Simulation summary

MnSnTa2O8 (C2/m), spins alternating (010) planes by DFT-HSE06 -> largest spin moment on one atom 4.557 μB
Pb$_2$CoZnS$_4$ (P4/mmm, tetragonal) by HSEsol -> largest spin moment on one atom 1.058 μB
Cr$_4$PdC$_2$P (I4/mcm, tetragonal) by DFT-PBE -> largest spin moment on one atom 1.010 μB
Hf3Mn8Al (R3m) by DFT-PBE -> largest spin moment on one atom 1.330 μB
HfVO$_4$ (Pc, monoclinic) by DFT-r2SCAN -> largest spin moment on one atom 1.017 μB
LaCeBr$_6$ (P$\bar{6}$, hexagonal) by DFT-r2SCAN -> largest spin moment on one atom 0.962 μB
BaV2O6 (C222) by PBE+U -> largest spin moment on one atom 0.000 μB
VCuBr$_2$F (P2/m, monoclinic) by LAK -> largest spin moment on one atom 2.668 μB